{"compound": "Sc2Co3Ir (01-12)", "space_group": "R-3m, rhombohedral", "system": "terminated by a half-occupied layer of Co, with Sc beneath", "method": "r²SCAN", "local moment on the cobalt atoms nearest the surface [Bohr magnetons]": 1.84}